According to r2SCAN, LaIrIn5 (space group P4/mmm) (no spin) has a bulk modulus of 77 GPa. According to r2SCAN, LiYSn (space group P6₃/mmc, no. 194) has a bulk modulus of 57 GPa. At the PBE level, Ti2TaNb3 (space group P4/mmm) (no spin) shows a bulk modulus of 148 GPa. When Hf (P63/mmc) is measured, the bulk modulus is 109 GPa (hcp, polycrystal, 298 K). According to PBE, alpha-Hf has a bulk modulus of 107 GPa. According to r2SCAN, TiVRh₆ (space group Fm3̄m, no. 225) has a bulk modulus of 267 GPa. At the r2SCAN level, NaFeCuAs₂ (space group I4̄m2, no. 119) shows a bulk modulus of 32 GPa. At the r2SCAN+rVV10 level, RbBe₂CN₃ (space group Pmma, no. 51) shows a bulk modulus of 80 GPa. According to r2SCAN+rVV10, K₃Sb (space group P6₃/mmc, no. 194) has a bulk modulus of 14 GPa. According to r2SCAN, TaRe2Al (space group Fm-3m) has a bulk modulus of 263 GPa. At the PBE level, Ho₂Nb₂Ru₇Ge₆ (space group Fmmm, no. 69) (nonmagnetic calculation) shows a bulk modulus of 176 GPa. At the PBE level, Ti2CSe (space group P63/mmc) shows a bulk modulus of 162 GPa. According to r2SCAN, Ti₄FeCd (space group P4/mmm, no. 123) has a bulk modulus of 127 GPa.